DFT results

compound & symmetry & case & method & remark & D(E) averaged from about 0.2 eV below to about 0.2 eV above EF [states/eV per atom] \\
\hline
(1 1 0)-oriented AuMg2Sn surface & P4/mmm & 11.5 Å film & DFT (r2SCAN) & doubtful & 0.379 \\